First-principles data

a calculation of effective masses (r2SCAN on HSE06+D3's structure, without spin-orbit coupling) predicts that GePtS$_3$ (Pmma) has an average hole effective mass of 0.59 m_0, an electron density-of-states effective mass of 0.30 m_0, a minimum directional electron effective mass of 0.27 m_0, a heaviest principal electron mass of 0.39 m_0, an energy separation to the next conduction band at the CBM of 1.02 eV and a density of states effective mass of holes m$_{dh}$ of 0.67 m_0.
r2SCAN, averaged at 300 K gives BaGeO$_4$Sr (Pnma) an average hole effective mass of 4.28 m_0.
r2SCAN+rVV10, without spin-orbit coupling, averaged at 300 K predicts that SSeW (P$\bar{3}$m1) has an average hole effective mass of 0.83 m_0.
r2SCAN, averaged at 300 K predicts that AlLuO$_5$Sn (Pbam) has an average hole effective mass of 3.09 m_0.
r2SCAN, averaged at 300 K gives LiZnBO3 (C2/c) an average hole effective mass of 3.66 m_0.
r2SCAN+rVV10, averaged at 300 K gives As$_2$BaRb$_4$Se (I4/mcm) an average hole effective mass of 0.57 m_0.
r2SCAN+rVV10, averaged at 300 K predicts that Au$_2$BaGeSe$_4$ (I222) has an average hole effective mass of 0.45 m_0.
PBEsol, averaged at 300 K predicts that MgNaP$_3$Zn$_3$ (R3m) has an average hole effective mass of 0.58 m_0.
r2SCAN+D3, averaged at 300 K gives Br$_3$Sb (R3c) an average hole effective mass of 0.614 m_0.
r2SCAN+rVV10, averaged at 300 K predicts that AgHgIS (Pna2$_1$) has an average hole effective mass of 1.98 m_0.
r2SCAN+rVV10, averaged at 300 K predicts that ClPbSeTl (P4/mmm) has an average hole effective mass of 0.25 m_0.
r2SCAN, averaged at 300 K gives CoO$_6$SeSr$_2$ (Fm$\bar{3}$m) an average hole effective mass of 5.92 m_0.